We ran PBEsol on HSE06 geometries on a H interstitial adjacent to interstitial N in AlN (charge -1, spin 1/2, about Cs symmetry, nucleus: Al with 4 N at 1.76 to 1.92 Å, 1.76 Å from the atom with the most spin) (remark: this charge is never the stable one; the sign means little, as η is near 1) and found that its quadrupole coupling eQVzz/h of ²⁷Al is 9.50 MHz.

We ran rev-vdW-DF2 on single Mo atom on S-deficient freestanding monolayer 1H-TaS$_{2}$, one S atom removed from the top surface (remark: not checked against measurements; a trap on the path costs more to leave; from below, a trap on the path costs more to leave) and found that its barrier to pass through the sheet from where it lands (from above) is 2.01 eV and its barrier to pass through the sheet from where it lands (from below) is 1.83 eV.

We ran ωB97M-V/C-PCM//B3LYP-D4 on the aqueous cleavage of the B-O bond of B(OH)2-OPO(OH)2 (a cluster model of borophosphosilicate glass) by HF with H3O⁺ (with 3 extra waters treated explicitly, 1 mol L⁻¹ preassembled etchant, via an associative path other than the lowest path identified) (remark: this method missed its lab check) and found that its Gibbs energy barrier at 25 °C (largest rise from the reactants or any minimum reached first) is 39.4 kJ/mol.

We ran r2SCAN+rVV10 on one Mn atom on free-standing graphene with a divacancy whose 4 rim atoms are replaced by N and O in turn (at the transition state for passing through) and found that its distance from the sheet's mid-plane is 0.00 Å, its Bader charge of Mn is 1.42 e, its shortest Mn-N distance is 1.93 Å, its shortest Mn-O distance is 2.04 Å and its deformation energy of the sheet is 0.81 eV.